Relaxed structures from a DFT study of interstitial Cu at the coherent twin boundary on (111) in InAs (F-43m)

They can include metastable forms and reference structures, such as a clean host or a free molecule. Learned potentials proposed many of the starting structures, and made any amorphous part.

A guest at one site (As120CuIn120, charge +1), relaxed in r2SCAN:
241
Lattice="12.9594 -7.4821 0 0 14.9643 0 0 0 35.287" pbc="T T T"
As 6.495 -3.742 2.632
As 10.804 -3.74 2.637
As 0.007 -0.003 2.637
As 4.331 -0.004 2.625
As 8.643 0.005 2.626
As 6.499 3.745 2.622
As 10.81 3.748 2.632
As 2.202 3.761 2.62
As 0.005 7.488 2.625
As 4.337 7.491 2.622
As 8.643 7.48 2.628
As 2.17 11.218 2.626
In 0.039 2.513 3.425
In 2.173 -1.253 3.491
In 6.491 -1.25 3.506
In 10.804 -1.239 3.491
In 4.351 2.489 3.491
In 8.653 2.497 3.508
In 6.486 6.234 3.509
In 10.798 6.24 3.515
In 2.174 6.259 3.49
In 0.007 9.981 3.506
In 4.333 9.98 3.508
In 8.647 9.966 3.515
As 12.955 -4.994 6.13
As 10.745 -1.226 6.144
As 4.358 2.496 6.139
As 2.184 6.262 6.139
As 2.155 13.654 6.144
As 6.48 -1.247 6.153
As 8.645 2.499 6.156
As 6.475 6.228 6.156
As 10.79 6.238 6.163
As 0.003 9.97 6.153
As 4.33 9.973 6.156
As 8.641 9.961 6.163
In 12.937 -2.386 6.952
In 2.246 1.168 6.952
In 4.319 4.984 7.049
In 8.616 -2.518 7.051
In 6.503 1.239 7.054
In 10.8 1.264 7.053
In 8.632 4.987 7.053
In 12.93 4.973 7.051
In 2.168 8.748 7.054
In 6.478 8.717 7.052
In 10.795 8.723 7.066
In 4.339 12.457 7.053
Cu 0.765 2.932 8.403
As 8.61 -2.518 9.701
As 6.464 1.238 9.706
As 10.798 1.223 9.704
As 2.134 1.291 9.7
As 0.028 4.938 9.7
As 4.329 4.989 9.699
As 8.626 4.965 9.705
As 12.927 4.968 9.7
As 2.148 8.714 9.706
As 6.456 8.723 9.705
As 10.762 8.703 9.733
As 4.301 12.475 9.704
In 10.767 -1.28 10.563
In 6.462 -1.25 10.599
In 4.321 2.511 10.597
In 8.631 2.471 10.595
In 12.952 2.474 10.599
In 2.179 6.221 10.597
In 6.484 6.233 10.598
In 10.772 6.204 10.609
In 4.299 9.974 10.595
In 8.602 9.962 10.609
In 2.118 13.7 10.563
In 12.844 -5.059 10.822
As 6.478 -1.254 13.236
As 10.808 -1.258 13.21
As 2.158 -1.24 13.21
As 4.327 2.488 13.235
As 8.64 2.484 13.234
As 12.956 2.49 13.236
As 2.162 6.238 13.235
As 6.478 6.23 13.237
As 10.79 6.223 13.246
As 4.315 9.975 13.234
As 8.628 9.968 13.246
As 0 2.49 13.391
In 4.319 -0.006 14.119
In 8.644 -0.01 14.11
In 12.957 -0.004 14.119
In 6.486 3.737 14.123
In 10.795 3.728 14.127
In 2.203 3.762 14.147
In 4.323 7.483 14.123
In 8.633 7.474 14.133
In 2.157 11.226 14.11
In 6.47 11.22 14.127
In 10.756 -3.725 14.156
In 12.955 7.43 14.156
As 10.791 -3.741 16.787
As 4.318 -0.006 16.758
As 8.642 -0.009 16.753
As 12.957 -0.004 16.758
As 2.165 3.74 16.781
As 6.48 3.736 16.762
As 10.798 3.733 16.766
As 4.319 7.478 16.762
As 8.636 7.476 16.77
As 2.157 11.223 16.753
As 6.475 11.219 16.766
As -0.001 14.95 16.788
In 6.482 1.24 17.638
In 10.796 1.239 17.646
In 8.639 4.98 17.65
In 2.158 8.728 17.638
In 6.476 8.726 17.65
In 4.315 12.465 17.646
In 8.628 -2.494 17.659
In 2.164 1.24 17.651
In -0.001 4.988 17.651
In 4.326 4.987 17.656
In 12.957 4.972 17.659
In 10.794 8.722 17.653
As 8.636 -2.496 20.296
As 2.161 1.243 20.291
As 6.481 1.242 20.281
As 10.799 1.241 20.287
As 0 4.985 20.291
As 4.323 4.986 20.294
As 8.64 4.983 20.29
As 2.159 8.726 20.281
As 6.479 8.726 20.29
As 10.799 8.725 20.292
As 0 12.462 20.296
As 4.318 12.467 20.287
In 10.799 -1.251 21.17
In 6.475 -1.249 21.171
In 0.001 2.49 21.169
In 4.323 2.489 21.167
In 8.639 2.488 21.167
In 2.161 6.234 21.167
In 6.482 6.232 21.172
In 10.799 6.23 21.171
In 0 9.967 21.171
In 4.318 9.972 21.167
In 8.638 9.972 21.171
In 2.16 13.712 21.17
As 10.801 -1.25 23.811
As 6.48 -1.249 23.811
As 0.002 2.491 23.81
As 4.322 2.49 23.809
As 8.641 2.49 23.809
As 2.162 6.233 23.809
As 6.482 6.232 23.812
As 10.801 6.232 23.811
As 0.001 9.971 23.811
As 4.32 9.973 23.809
As 8.641 9.973 23.811
As 2.162 13.714 23.811
In 10.801 -3.744 24.694
In 4.32 -0.003 24.696
In 8.64 -0.004 24.694
In 2.162 3.738 24.691
In 6.481 3.737 24.694
In 10.8 3.737 24.693
In 0.001 7.478 24.696
In 4.321 7.479 24.693
In 8.642 7.479 24.696
In 2.161 11.22 24.694
In 6.48 11.22 24.693
In 0.002 14.961 24.694
As 6.483 -3.743 27.346
As 10.804 -3.742 27.347
As 0.005 -0.002 27.347
As 4.324 -0.002 27.349
As 8.643 -0.002 27.347
As 2.164 3.739 27.345
As 6.483 3.739 27.346
As 10.803 3.739 27.346
As 0.004 7.48 27.348
As 4.323 7.48 27.346
As 8.644 7.481 27.348
As 2.164 11.221 27.347
In 8.645 -4.989 28.223
In 2.164 -1.249 28.224
In 6.484 -1.249 28.223
In 10.804 -1.248 28.224
In 0.005 2.493 28.222
In 4.324 2.493 28.222
In 8.644 2.492 28.222
In 2.164 6.233 28.222
In 6.484 6.234 28.221
In 10.805 6.234 28.223
In 0.004 9.975 28.223
In 4.324 9.975 28.222
As 8.646 -4.988 30.868
As 2.166 -1.248 30.87
As 6.486 -1.249 30.869
As 10.805 -1.247 30.87
As 0.006 2.493 30.868
As 4.325 2.493 30.868
As 8.645 2.493 30.867
As 2.165 6.234 30.868
As 6.487 6.235 30.866
As 10.806 6.235 30.868
As 0.005 9.977 30.869
As 4.325 9.975 30.867
In 10.806 -6.235 31.743
In 4.327 -2.496 31.743
In 8.647 -2.495 31.745
In 2.165 1.246 31.742
In 6.485 1.246 31.741
In 10.805 1.248 31.743
In 0.005 4.987 31.743
In 4.327 4.988 31.738
In 8.647 4.988 31.74
In 2.165 8.728 31.741
In 6.487 8.729 31.74
In 0.006 12.471 31.745
As 10.806 -6.235 34.393
As 4.329 -2.496 34.392
As 8.648 -2.493 34.394
As 2.167 1.247 34.392
As 6.486 1.247 34.389
As 10.806 1.25 34.392
As 0.006 4.988 34.392
As 4.332 4.991 34.386
As 8.65 4.989 34.388
As 2.167 8.729 34.389
As 6.489 8.731 34.388
As 0.008 12.471 34.394
In 6.49 -3.742 35.269
In 10.807 -3.742 35.267
In 0.007 0 35.267
In 4.328 -0.002 35.261
In 8.646 0.003 35.264
In 2.173 3.745 35.252
In 6.491 3.742 35.26
In 10.807 3.744 35.269
In 0.006 7.484 35.261
In 4.33 7.486 35.26
In 8.646 7.482 35.264
In 2.169 11.222 35.264

A guest at one site (As120CuIn120, charge +1), relaxed in r2SCAN:
241
Lattice="12.9594 -7.4821 0 0 14.9643 0 0 0 35.287" pbc="T T T"
As 6.481 -3.739 2.635
As 10.8 -3.739 2.635
As 0 0.002 2.635
As 4.32 0.002 2.635
As 8.64 0.002 2.636
As 2.16 3.743 2.635
As 6.48 3.743 2.635
As 10.8 3.743 2.635
As 0 7.485 2.635
As 4.321 7.485 2.636
As 8.64 7.484 2.635
As 2.161 11.226 2.635
In 8.641 -4.986 3.512
In 2.16 -1.245 3.512
In 6.48 -1.245 3.512
In 10.801 -1.244 3.511
In 0.001 2.496 3.512
In 4.32 2.496 3.512
In 8.64 2.497 3.512
In 2.161 6.238 3.511
In 6.481 6.237 3.512
In 10.801 6.238 3.512
In 0.001 9.979 3.511
In 4.321 9.979 3.512
As 8.641 -4.985 6.158
As 2.16 -1.243 6.158
As 6.48 -1.243 6.158
As 10.8 -1.243 6.156
As 0.001 2.498 6.158
As 4.32 2.497 6.158
As 8.641 2.5 6.158
As 2.161 6.24 6.156
As 6.481 6.239 6.158
As 10.801 6.239 6.158
As 0.001 9.981 6.157
As 4.321 9.982 6.158
In 10.801 -6.231 7.039
In 4.319 -2.488 7.04
In 8.641 -2.49 7.035
In 2.161 1.251 7.039
In 6.482 1.252 7.037
In 10.801 1.252 7.036
In 0.001 4.993 7.036
In 4.321 4.992 7.035
In 8.643 4.994 7.04
In 2.161 8.734 7.036
In 6.48 8.734 7.037
In 0.001 12.475 7.04
As 10.8 -6.231 9.698
As 4.318 -2.486 9.699
As 8.64 -2.489 9.692
As 2.16 1.251 9.698
As 6.482 1.253 9.694
As 10.8 1.254 9.693
As 0 4.996 9.694
As 4.319 4.993 9.692
As 8.642 4.996 9.699
As 2.16 8.736 9.693
As 6.478 8.735 9.694
As 0 12.474 9.699
In 8.638 -4.983 10.565
In 2.156 -1.241 10.575
In 6.482 -1.242 10.565
In 10.798 -1.24 10.565
In 0 2.501 10.563
In 4.321 2.499 10.566
In 8.64 2.501 10.567
In 2.161 6.242 10.565
In 6.477 6.24 10.565
In 10.803 6.241 10.575
In 0 9.978 10.57
In 4.319 9.983 10.567
As 8.635 -4.981 13.216
As 2.159 -1.242 13.232
As 6.486 -1.242 13.213
As 10.798 -1.232 13.213
As 0 2.53 13.218
As 4.326 2.501 13.216
As 8.642 2.505 13.216
As 6.474 6.24 13.213
As 10.801 6.24 13.232
As 2.162 6.251 13.213
As 0 9.977 13.22
As 4.318 9.987 13.216
In 6.475 -3.733 14.093
In 10.785 -3.722 14.084
In 0 0.037 14.051
In 4.328 0.006 14.08
In 8.639 0.012 14.093
In 6.484 3.749 14.093
In 10.804 3.74 14.099
In 2.174 3.761 14.083
In 0 7.484 14.1
In 4.321 7.494 14.093
In 8.631 7.489 14.08
In 2.156 11.222 14.099
As 6.48 -3.741 16.743
As 10.789 -3.715 16.734
As 4.361 -0.034 16.732
As 8.643 0.009 16.742
As 6.48 3.741 16.743
As 10.799 3.73 16.747
As 2.17 3.767 16.734
As 8.598 7.449 16.732
As 4.316 7.491 16.742
As 2.16 11.212 16.747
As 0 7.471 16.75
As 0 14.955 16.766
In 8.625 -2.478 17.622
In 10.804 1.238 17.635
In 2.261 1.277 17.562
In 6.492 1.254 17.631
In 0 4.979 17.637
In 4.334 5.004 17.622
In 8.643 4.962 17.642
In 2.154 8.719 17.635
In 6.467 8.737 17.631
In 10.698 8.759 17.561
In 0 12.436 17.637
In 4.316 12.444 17.642
Cu 0 0.832 19.102
As 8.645 -2.468 20.268
As 2.152 1.228 20.281
As 6.468 1.242 20.275
As 10.795 1.254 20.28
As 0 5.016 20.282
As 4.314 5.014 20.268
As 8.632 4.978 20.283
As 2.164 8.736 20.28
As 6.491 8.724 20.275
As 10.807 8.711 20.28
As 0 12.463 20.284
As 4.327 12.46 20.283
In 8.61 -4.94 21.17
In 6.474 -1.248 21.176
In 10.798 -1.228 21.179
In 4.349 2.542 21.17
In 8.631 2.486 21.174
In 6.485 6.234 21.175
In 10.79 6.202 21.184
In 2.161 6.253 21.179
In 0 9.965 21.177
In 4.327 9.968 21.174
In 2.168 13.684 21.185
In -0.001 2.578 21.258
As 6.483 -1.255 23.812
As 10.799 -1.248 23.815
As 4.31 2.483 23.806
As 8.636 2.486 23.811
As 2.159 6.235 23.815
As 6.476 6.227 23.812
As 10.796 6.223 23.818
As -0.001 9.97 23.815
As 4.322 9.968 23.811
As 8.649 9.965 23.806
As 2.163 13.705 23.818
As -0.001 2.482 23.865
In 10.789 -3.734 24.715
In 4.323 -0.012 24.704
In 8.638 -0.004 24.707
In 2.169 3.748 24.715
In 6.476 3.732 24.699
In 10.796 3.728 24.707
In -0.001 7.479 24.71
In 4.32 7.478 24.707
In 8.635 7.47 24.704
In 2.162 11.21 24.707
In 6.481 11.214 24.7
In -0.001 14.934 24.713
As 6.478 3.737 27.348
As 6.482 11.219 27.348
As 10.797 -3.743 27.36
As 4.32 -0.003 27.351
As 8.639 -0.003 27.354
As 2.162 3.739 27.36
As 10.799 3.736 27.354
As 0 7.479 27.357
As 4.32 7.479 27.354
As 8.639 7.48 27.351
As 2.161 11.218 27.354
As 0 14.958 27.358
In 6.48 -1.251 28.234
In 10.799 -1.247 28.24
In 0 2.491 28.236
In 4.322 2.49 28.239
In 8.638 2.491 28.235
In 2.161 6.235 28.24
In 6.48 6.231 28.234
In 10.798 6.23 28.237
In 0 9.973 28.238
In 4.322 9.973 28.235
In 8.638 9.972 28.239
In 2.163 13.712 28.237
As 6.479 -1.25 30.874
As 10.799 -1.248 30.879
As 0 2.492 30.875
As 4.32 2.492 30.877
As 8.638 2.492 30.875
As 2.16 6.234 30.879
As 6.48 6.232 30.874
As 10.799 6.233 30.876
As 0 9.975 30.877
As 4.321 9.974 30.875
As 8.639 9.974 30.877
As 2.161 13.715 30.876
In 8.639 -2.495 31.757
In 2.16 1.245 31.756
In 6.481 1.244 31.756
In 10.799 1.247 31.757
In 0 4.987 31.757
In 4.321 4.987 31.757
In 8.639 4.986 31.757
In 2.161 8.729 31.757
In 6.479 8.726 31.757
In 10.8 8.727 31.756
In 0 12.469 31.756
In 4.321 12.468 31.757
As 10.8 -6.235 34.399
As 4.32 -2.494 34.399
As 8.64 -2.494 34.399
As 2.16 1.247 34.399
As 6.48 1.247 34.399
As 10.799 1.248 34.399
As 0 4.988 34.399
As 4.32 4.988 34.399
As 8.64 4.988 34.399
As 2.161 8.73 34.399
As 6.48 8.729 34.399
As 0 12.471 34.399
In 6.481 -3.741 35.278
In 10.8 -3.741 35.278
In 0.001 0.001 35.278
In 4.32 0 35.277
In 8.64 0 35.278
In 2.161 3.741 35.278
In 6.48 3.741 35.278
In 10.8 3.742 35.278
In 0.001 7.483 35.277
In 4.321 7.483 35.278
In 8.64 7.482 35.278
In 2.161 11.224 35.278

A guest at one site (As120CuIn120, charge +1), relaxed in r2SCAN:
241
Lattice="12.9594 -7.4821 0 0 14.9643 0 0 0 35.287" pbc="T T T"
In 10.776 -3.759 0.001
In 12.926 7.463 -0.003
In 2.132 11.212 0.001
Cu 2.878 1.662 1.461
As 10.783 -3.742 2.642
As 4.296 -0.004 2.64
As 8.656 0.016 2.627
As 12.957 -0.014 2.635
As 2.144 3.723 2.64
As 10.804 3.739 2.639
As 6.501 3.753 2.641
As 4.342 7.488 2.627
As 8.64 7.487 2.639
As 12.949 7.476 2.644
As 2.151 11.21 2.642
As 6.466 11.229 2.635
In 12.923 -4.999 3.544
In 10.798 -1.254 3.535
In 6.533 -1.25 3.53
In 8.653 2.5 3.539
In 12.953 2.482 3.534
In 6.492 6.244 3.539
In 10.786 6.228 3.537
In 2.184 6.284 3.53
In 4.313 9.979 3.535
In 8.626 9.978 3.534
In 2.132 13.691 3.544
In 4.389 2.534 3.618
As 12.944 -4.993 6.178
As 6.462 -1.246 6.166
As 10.788 -1.249 6.172
As 4.306 2.487 6.225
As 8.636 2.493 6.175
As 12.951 2.486 6.171
As 2.152 6.22 6.166
As 6.476 6.233 6.175
As 10.791 6.231 6.175
As 4.312 9.968 6.172
As 8.628 9.974 6.171
As 2.148 13.707 6.178
In 8.628 -2.497 7.059
In 12.944 -2.498 7.064
In 2.131 1.231 7.073
In 6.488 1.241 7.075
In 10.794 1.243 7.067
In 4.318 4.999 7.075
In 8.635 4.986 7.07
In 12.946 4.978 7.067
In 2.151 8.721 7.059
In 6.473 8.727 7.067
In 10.784 8.723 7.067
In 4.309 12.46 7.064
As 8.631 -2.496 9.708
As 12.953 -2.497 9.711
As 2.151 1.242 9.718
As 6.476 1.243 9.72
As 10.793 1.243 9.714
As 4.314 4.987 9.72
As 8.633 4.984 9.717
As 12.952 4.983 9.714
As 2.154 8.723 9.708
As 6.473 8.726 9.714
As 10.791 8.726 9.714
As 4.314 12.467 9.711
In 12.95 -4.991 10.597
In 6.473 -1.253 10.599
In 10.792 -1.251 10.593
In 4.313 2.49 10.595
In 8.636 2.491 10.6
In 12.954 2.489 10.595
In 2.151 6.233 10.599
In 6.475 6.234 10.6
In 10.793 6.231 10.598
In 4.312 9.972 10.594
In 8.632 9.974 10.595
In 2.152 13.711 10.597
As 12.954 -4.99 13.236
As 6.474 -1.25 13.237
As 10.794 -1.25 13.234
As 4.315 2.491 13.235
As 8.635 2.491 13.238
As 12.955 2.491 13.235
As 2.154 6.233 13.237
As 6.475 6.233 13.238
As 10.795 6.233 13.237
As 4.314 9.973 13.234
As 8.634 9.974 13.235
As 2.155 13.714 13.236
In 10.793 -3.744 14.117
In 4.314 -0.003 14.116
In 8.635 -0.003 14.117
In 12.953 -0.003 14.116
In 2.154 3.738 14.116
In 6.474 3.738 14.117
In 10.796 3.738 14.117
In 4.314 7.48 14.117
In 8.635 7.481 14.117
In 12.954 7.48 14.116
In 2.154 11.22 14.117
In 6.473 11.219 14.116
As 10.795 -3.743 16.759
As 4.316 -0.002 16.759
As 8.636 -0.002 16.759
As 12.955 -0.002 16.759
As 2.156 3.739 16.759
As 6.476 3.739 16.759
As 10.796 3.739 16.759
As 4.316 7.48 16.759
As 8.636 7.481 16.759
As 12.956 7.48 16.758
As 2.156 11.221 16.759
As 6.475 11.221 16.759
In 8.635 -2.496 17.638
In 12.955 -2.496 17.637
In 2.156 1.245 17.638
In 6.475 1.245 17.637
In 10.795 1.245 17.638
In 4.316 4.986 17.637
In 8.636 4.986 17.637
In 12.956 4.986 17.637
In 2.155 8.727 17.638
In 6.475 8.727 17.638
In 10.796 8.727 17.637
In 4.315 12.468 17.637
As 8.636 -2.495 20.282
As 12.956 -2.496 20.282
As 2.157 1.246 20.282
As 6.477 1.246 20.282
As 10.797 1.245 20.283
As 4.317 4.987 20.282
As 8.637 4.987 20.281
As 12.957 4.987 20.282
As 2.157 8.727 20.282
As 6.477 8.728 20.283
As 10.797 8.728 20.282
As 4.317 12.469 20.282
In 12.957 -4.99 21.159
In 6.476 -1.248 21.159
In 10.796 -1.249 21.159
In 4.317 2.493 21.159
In 8.637 2.493 21.158
In 12.957 2.493 21.159
In 2.157 6.233 21.159
In 6.477 6.234 21.158
In 10.797 6.234 21.158
In 4.316 9.975 21.159
In 8.637 9.975 21.159
In 2.157 13.716 21.159
As 8.64 -4.988 23.804
As 2.158 -1.247 23.805
As 6.477 -1.248 23.804
As 10.798 -1.249 23.805
As -0.001 2.493 23.805
As 4.318 2.493 23.805
As 8.638 2.494 23.803
As 2.158 6.234 23.804
As 6.479 6.235 23.803
As 10.799 6.235 23.804
As 0 9.977 23.804
As 4.318 9.976 23.805
In 12.958 -7.483 24.686
In 10.8 -3.743 24.687
In 4.317 -0.001 24.686
In 8.637 -0.001 24.682
In 12.957 0 24.683
In 2.158 3.74 24.686
In 6.478 3.741 24.683
In 10.798 3.741 24.683
In 4.318 7.481 24.682
In 8.638 7.482 24.683
In 2.158 11.225 24.687
In 6.478 11.222 24.683
As 6.481 -3.742 27.341
As 10.804 -3.741 27.346
As -0.001 0 27.346
As 4.319 0 27.345
As 8.639 0.001 27.339
As 2.159 3.741 27.345
As 6.482 3.743 27.341
As 10.801 3.742 27.34
As 0 7.484 27.341
As 4.32 7.482 27.339
As 8.641 7.483 27.34
As 2.162 11.227 27.346
In 8.642 -4.988 28.214
In 2.159 -1.243 28.222
In 6.482 -1.248 28.212
In 10.799 -1.244 28.212
In 0.003 2.492 28.222
In 4.323 2.496 28.209
In 8.643 2.495 28.212
In 2.16 6.238 28.212
In 6.482 6.238 28.212
In 10.798 6.234 28.216
In 0.001 9.979 28.214
In 4.322 9.975 28.212
As 8.646 -4.987 30.863
As 6.484 -1.25 30.862
As 2.159 -1.246 30.879
As 10.797 -1.242 30.86
As 0.001 2.493 30.879
As 4.347 2.51 30.865
As 8.649 2.498 30.86
As 2.159 6.241 30.862
As 6.488 6.242 30.86
As 10.796 6.233 30.866
As 0.004 9.981 30.863
As 4.323 9.971 30.86
In 8.645 -2.496 31.74
In 12.957 -2.486 31.727
In 6.5 1.242 31.73
In 2.188 1.264 31.697
In 10.807 1.251 31.74
In 4.325 5.008 31.73
In 8.637 4.987 31.747
In 12.952 4.989 31.746
In 2.16 8.735 31.74
In 6.486 8.734 31.74
In 10.796 8.723 31.746
In 4.326 12.464 31.727
As 8.636 -2.496 34.39
As 12.905 -2.477 34.379
As 2.148 1.24 34.413
As 6.504 1.249 34.381
As 10.802 1.252 34.388
As 4.333 5.008 34.381
As 8.626 4.98 34.397
As 12.946 4.98 34.394
As 2.156 8.727 34.39
As 6.485 8.729 34.388
As 10.786 8.722 34.394
As 4.308 12.415 34.379
In 4.393 -0.074 35.209
In 2.132 3.842 35.209
In 8.657 -0.006 35.269
In 12.956 0.012 35.278
In 6.469 3.735 35.283
In 10.785 3.739 35.282
In 4.323 7.501 35.269
In 8.63 7.471 35.282
In 6.489 11.214 35.278

A guest at one site (As120CuIn120, charge +1), relaxed in r2SCAN:
241
Lattice="12.9594 -7.4821 0 0 14.9643 0 0 0 35.287" pbc="T T T"
As 10.794 -3.748 2.624
As 4.32 -0.048 2.618
As 8.646 -0.009 2.623
As 2.158 3.736 2.635
As 6.483 3.736 2.635
As 10.806 3.734 2.624
As 0.005 7.469 2.63
As 4.32 7.478 2.626
As 8.635 7.469 2.63
As 12.954 7.473 2.623
As 2.158 11.203 2.62
As 6.483 11.203 2.62
In 4.321 2.45 3.423
In 12.952 -4.997 3.489
In 6.497 -1.272 3.488
In 10.805 -1.256 3.504
In 8.649 2.485 3.489
In 2.169 6.234 3.513
In 6.472 6.234 3.512
In 10.796 6.226 3.504
In 0 9.962 3.506
In 4.321 9.971 3.507
In 8.641 9.962 3.506
In 2.144 13.692 3.488
As 12.911 -4.953 6.142
As 6.494 -1.282 6.136
As 4.32 2.501 6.127
As 8.689 2.529 6.142
As 2.147 13.682 6.137
As 10.797 -1.248 6.151
As 2.171 6.241 6.161
As 6.47 6.241 6.161
As 10.803 6.235 6.151
As 0.006 9.968 6.154
As 4.32 9.983 6.154
As 8.635 9.968 6.154
In 2.053 1.212 6.95
In 4.321 -2.491 7.047
In 6.588 1.212 6.95
In 0.006 5.021 7.049
In 8.635 5.021 7.049
In 8.656 -2.51 7.052
In 10.818 1.237 7.05
In 4.321 4.995 7.064
In 12.945 4.972 7.052
In 2.167 8.737 7.05
In 6.474 8.736 7.05
In 10.782 8.72 7.051
Cu 4.32 1.612 8.401
As 10.816 -6.223 9.702
As 8.636 -2.478 9.703
As 2.214 1.247 9.698
As 6.426 1.247 9.698
As 10.783 1.259 9.701
As 0.003 5.025 9.698
As 4.32 5.032 9.731
As 8.637 5.025 9.698
As 2.15 8.752 9.703
As 6.49 8.751 9.703
As 0.004 12.486 9.703
As 4.32 12.46 9.697
In 8.652 -4.971 10.593
In 6.462 -1.259 10.595
In 10.789 -1.232 10.597
In 0.009 2.537 10.561
In 8.63 2.537 10.56
In 12.947 2.511 10.592
In 10.81 6.25 10.597
In 2.15 6.273 10.606
In 6.489 6.273 10.606
In 4.32 9.972 10.596
In 2.178 13.705 10.595
In 4.32 2.627 10.821
As 8.645 -4.984 13.232
As 6.485 -1.251 13.233
As 10.801 -1.244 13.234
As 0.011 2.491 13.208
As 8.629 2.491 13.207
As 12.955 2.498 13.231
As 2.158 6.248 13.243
As 6.482 6.248 13.243
As 10.798 6.239 13.234
As 4.32 9.979 13.234
As 2.155 13.713 13.233
As 4.32 2.495 13.389
In 12.958 -7.48 14.117
In 10.807 -3.741 14.108
In 4.32 -0.05 14.145
In 8.641 0.002 14.117
In 12.954 0.009 14.125
In 10.792 3.741 14.108
In 4.32 7.49 14.131
In 8.645 7.491 14.125
In 2.157 11.219 14.121
In 6.483 11.219 14.121
In 2.121 3.769 14.154
In 6.519 3.769 14.154
As 6.48 -3.74 16.76
As 10.805 -3.74 16.751
As -0.001 0.003 16.756
As 4.32 -0.005 16.779
As 8.641 0.003 16.756
As 12.957 0.004 16.764
As 2.152 3.747 16.785
As 6.488 3.747 16.785
As 10.794 3.742 16.751
As 4.32 7.487 16.768
As 8.642 7.486 16.764
As 2.16 11.224 16.76
In 10.801 -6.23 17.644
In 8.642 -2.494 17.636
In 2.155 1.245 17.649
In 6.483 1.245 17.649
In 10.798 1.252 17.644
In 12.956 4.988 17.636
In 2.157 8.732 17.647
In 6.482 8.732 17.647
In 12.95 -2.486 17.657
In 4.319 4.994 17.65
In 8.649 4.996 17.657
In 4.319 12.463 17.654
As 10.801 -6.234 20.285
As 8.641 -2.494 20.279
As 12.955 -2.492 20.294
As 2.159 1.246 20.288
As 6.48 1.246 20.288
As 10.798 1.248 20.285
As 4.319 4.988 20.29
As 8.643 4.99 20.294
As 12.958 4.988 20.279
As 2.159 8.729 20.287
As 6.48 8.729 20.287
As 4.319 12.466 20.292
In 8.64 -4.987 21.165
In 6.481 -1.25 21.165
In 10.795 -1.245 21.169
In -0.001 2.494 21.168
In 4.319 2.493 21.167
In 8.639 2.494 21.168
In 12.957 2.495 21.165
In 2.159 6.236 21.168
In 6.48 6.236 21.168
In 10.803 6.237 21.169
In 4.319 9.972 21.17
In 2.157 13.714 21.165
As 6.48 -1.25 23.807
As 10.797 -1.248 23.809
As -0.001 2.492 23.809
As 4.319 2.491 23.808
As 8.639 2.492 23.809
As 12.958 2.492 23.806
As 2.159 6.233 23.809
As 6.479 6.233 23.809
As 10.8 6.234 23.809
As 4.319 9.973 23.81
As 8.64 9.975 23.806
As 2.158 13.714 23.807
In 10.798 -3.743 24.692
In 4.319 -0.004 24.689
In 8.638 -0.002 24.694
In 12.958 -0.002 24.691
In 2.159 3.738 24.692
In 6.479 3.738 24.692
In 10.798 3.739 24.692
In 4.319 7.478 24.693
In 8.639 7.48 24.691
In 2.158 11.22 24.691
In 6.479 11.22 24.691
In 0 14.962 24.694
As 10.799 -3.745 27.345
As 4.32 -0.005 27.343
As 8.64 -0.004 27.346
As 2.16 3.736 27.345
As 6.48 3.736 27.345
As 10.799 3.737 27.345
As 0 7.478 27.344
As 4.32 7.477 27.346
As 8.639 7.478 27.344
As 2.159 11.219 27.344
As 6.48 11.219 27.344
As 0 14.96 27.346
In 6.479 -1.251 28.22
In 10.8 -1.251 28.221
In 0 2.49 28.222
In 4.32 2.489 28.22
In 8.64 2.49 28.222
In 2.16 6.23 28.22
In 6.48 6.23 28.22
In 10.799 6.231 28.221
In 0 9.972 28.22
In 4.32 9.971 28.219
In 8.64 9.972 28.22
In 2.16 13.713 28.22
As 6.479 -1.253 30.866
As 10.801 -1.254 30.867
As -0.001 2.487 30.867
As 4.32 2.487 30.866
As 8.64 2.487 30.867
As 2.16 6.227 30.866
As 6.479 6.227 30.866
As 10.798 6.228 30.867
As 0 9.97 30.865
As 4.32 9.968 30.864
As 8.639 9.97 30.865
As 2.16 13.711 30.866
In 8.64 -2.5 31.738
In 2.16 1.241 31.74
In 6.48 1.241 31.74
In 10.801 1.24 31.741
In 0.001 4.981 31.742
In 4.32 4.981 31.741
In 8.639 4.981 31.742
In 2.16 8.722 31.738
In 6.48 8.722 31.738
In 10.798 8.722 31.741
In 0 12.464 31.738
In 4.32 12.462 31.736
As 8.639 -2.501 34.387
As 2.16 1.24 34.39
As 6.48 1.24 34.39
As 10.803 1.238 34.39
As 0 4.979 34.392
As 4.32 4.981 34.391
As 8.64 4.979 34.392
As 2.16 8.718 34.386
As 6.48 8.719 34.386
As 10.796 8.721 34.39
As 0.001 12.463 34.387
As 4.32 12.456 34.384
In 4.32 -0.014 35.25
In 10.798 -3.749 35.261
In 8.642 -0.007 35.259
In 2.161 3.734 35.264
In 6.48 3.734 35.264
In 10.802 3.733 35.261
In 0.002 7.473 35.266
In 4.32 7.476 35.262
In 8.638 7.473 35.266
In 12.958 7.475 35.259
In 2.159 11.212 35.258
In 6.482 11.212 35.258
